Crystal	System	Theory	Remark	Quadrupole coupling C_Q of ¹⁷O [MHz]
reduced-density amorphous InGaZnO₄ (ρ = 4.75 g cm⁻³)	O atom (bonded to 1 In, 1 Ga and 1 Zn at 1.85 to 2.12 Å), no defects, quench #5	r²SCAN with semicore states	such values missed their lab check; a learned potential made the glass	5.06